DFT results

We ran r2SCAN+rVV10 on an unsupported 2-cation-layer HfO2 (010) slab cleaved from the centrosymmetric orthorhombic Pbcn phase (clean slab, indexed to a 4.9 × 5.7 × 5.2 Å bulk cell) (remark: not checked against measurements) and found that its average bond length in cation layer 1 from the surface (averaged over both surfaces) is 2.028 Å.

We ran r2SCAN+rVV10 on a substrate-free ZrO2 film 8 cation layers thick, cut parallel to the (-101) plane of the monoclinic P21/c crystal (after replacement of 1 O with 1 NH per 35 Å² on each of the two surfaces) (remark: not checked against measurements) and found that its average bond length in cation layer 1 from the surface (averaged over both surfaces) is 2.101 Å, its average bond length in cation layer 2 from the surface (averaged over both surfaces) is 2.142 Å, its average bond length in cation layer 3 from the surface (averaged over both surfaces) is 2.147 Å and its average bond length in cation layer 4 from the surface (averaged over both surfaces) is 2.144 Å.

When a free-standing (101) film of 8 cation layers cut from polar orthorhombic (Pca21) Hf0.5Zr0.5O2 (polar axis c, Hf and Zr in alternate planes, with 3 × (O replaced by 2 F) on each face per 37 Å² cell) is calculated with r2SCAN+rVV10 (remark: not checked against measurements), the average nearest-neighbour bond length in cation plane 1 starting from the polarisation's positive face is 2.038 Å, the average nearest-neighbour bond length in cation plane 2 starting from the polarisation's positive face is 2.143 Å, the average nearest-neighbour bond length in cation plane 3 starting from the polarisation's positive face is 2.130 Å, the average nearest-neighbour bond length in cation plane 4 starting from the polarisation's positive face is 2.119 Å, the average nearest-neighbour bond length in cation plane 5 starting from the polarisation's positive face is 2.119 Å and the average nearest-neighbour bond length in cation plane 6 starting from the polarisation's positive face is 2.147 Å.